Within PBEsol, monoclinic intermetallic Co₂AgCu [P2/m] (+1.5% (001) biaxial strain) is found to have a maximum first-shell bond length around copper of 2.630 angstrom and an ε⊥ (normal to the (001) plane) of -0.996 %.